First-principles data

crystal  symmetry  system  functional  remark  electron band mass [m_e]
orthorhombic ordered Ge0.2Si0.8C  Imm2, No. 44  -  GGA-PBEsol  doubtful  0.29
monoclinic silver titanium fluoride (Ag5Ti2F13)  C2/m, No. 12  +0.5% biaxial strain in the (001) plane  GGA-PBEsol  -  0.89
monoclinic lead tin titanium oxide (Pb3SnTi2O9)  Cm, No. 8  -0.5% uniaxial strain along [010]  LDA+U  doubtful: the cell may not be fully relaxed  1.32
BaSrTi2O6  Pm  +2.4% biaxial strain in the (100) plane  rVV10  -  0.63
monoclinic ordered Mg0.375Zn0.625S  Pm, No. 6  -1% biaxial strain in the (100) plane  LDA  -  0.19
CuZn2GaS4  I-42m  -1% uniaxial strain along [001]  PBE+D3(BJ)  -  0.16
cubic sodium lithium aluminum hydride (Na2LiAlH6)  Fm-3m, No. 225  -1% uniaxial strain along [110]  r²SCAN  doubtful  0.53
cubic rubidium potassium magnesium fluoride (RbKMg2F6)  Fm-3m, No. 225  -  PW91  -  0.49
monoclinic ordered Hf0.5Zr0.5Se2  P2_1/m, No. 11  -2% uniaxial strain along [100]  r²SCAN  -  0.40
YSc2GaN4  C2/m  -  GGA-PBE  -  0.32
PI3  R-3  at 8 GPa  LDA  -  0.25
tetragonal CsSnClIBr  P4/mmm, No. 123  +2.4% uniaxial strain along [100], other dimensions held  GGA-PBEsol  doubtful: the gap is so narrow that the bands may be inverted  0.07
orthorhombic calcium barium hafnium oxide (CaBaHf2O6)  Amm2, No. 38  on the lattice of CaPbHf2O6  mBJ  -  0.66
Zr2S3Se  -  sheet, +1.6% biaxial strain in its plane  GGA-PBEsol  doubtful  1.88
trigonal cadmium mercury sulfide (Cd5HgS6)  P3m1, No. 156  -  WC  -  0.08
tetragonal VF2 (vanadium(II) fluoride)  P4_2/mnm, No. 136  +1% biaxial strain in the (001) plane  mBJ  -  1.75